At the HSE06 level, Ag3AuCu2Ga4 (Amm2) shows a density of states within about 0.4 eV of the Fermi level of 0.257 states/eV per atom. According to PBEsol, the (11-20) surface of Mg4Ag3Sn (R-3m) (4.7 Å film) has a surface energy of 0.76 J/m2. At the PBEsol+DMFT level, Cr4Fe5 (I4/mmm) shows a largest lasting moment of a d shell in the paramagnet of 1.826 μB and a largest instantaneous moment of a d shell of 2.352 μB. According to PBEsol, a (110) thin film of MnFe2Ge (about 8 Å thick, with Co for the outermost Fe) has a density of states within about 0.2 eV of the Fermi level of 0.946 states/eV per atom, a spin polarisation near the Fermi level of -26.93 % and a largest spin moment on one atom of 3.144 μB. According to HSE06, manganese at the iron position (MnFe) (site 4 of 4) in NbMo3Fe8 (P3m1) (1 in 24) (remark: doubtful: it includes the strain energy of another functional's geometry) has a substitution energy of 1.17 eV. According to r²SCAN+SOC, a neutral gold antisite on the gallium site (AuGa) (next to 4 Au and 6 Cu) in Au3Cu7Ga4 (P-1) (28-atom cell) has a density of states within about 0.4 eV of the Fermi level of 0.285 states/eV per atom. At the HISS level, the (100) facet of PtNi6Zn2 (C2/m) (7.6 Å film) shows a net magnetic moment of 0.63 μB/atom. At the GFN1-xTB (tight binding) level, NbMo3S7Se (Cm) shows a density of states within about 0.4 eV of the Fermi level of 0.403 states/eV per atom.